Computed values

Task: estimate the DFT-r2SCAN result for BaIrGe3 [I4mm, tetragonal].
Answer: absorption of a small sphere in water (400 to 700 nm) 18 μm²/μm³ and absorption of a small sphere in water (700 to 1350 nm) 4.6 μm²/μm³

Q: What does DFT-r2SCAN give for Sr2PdCuAs2 [P-6m2] (remark: metallic, and in good metals electrons carry most of the heat)?
A: The bulk over shear modulus is 1.79, the longitudinal sound speed is 4.46 km/s, the transverse sound speed is 2.52 km/s, the mean sound speed is 2.80 km/s, the Debye temperature is 293 K and the minimum lattice thermal conductivity is 0.65 W/(m K).